Simulation summary

Calculations on C₈H₁₂BrN₃O₃S (P2₁) with r2SCAN+rVV10 yield an electron effective mass along a of 1.7 m_0 and a conduction-band effective mass normal to the (001) plane of 24 m_0.

With r2SCAN+U+rVV10, we obtain for Mn₂CoO₆ (P3̄1m) a conduction-band effective mass parallel to the ab plane of 1.7 m_0 and an effective electron mass in the c direction of 1.4 m_0.

With r²SCAN, we obtain for Fe₂SiS₄ (Pnma) a b-axis electron effective mass of 0.60 m_0, an effective electron mass in the c direction of 3.3 m_0 and an electron effective mass along a of 26 m_0.

Calculations on C18H14N2O5 (Cmc21) with r2SCAN+rVV10 yield a b-axis electron effective mass of 3.8 m_0, an effective electron mass in the c direction of 6.7 m_0 and an electron effective mass along a of 20 m_0.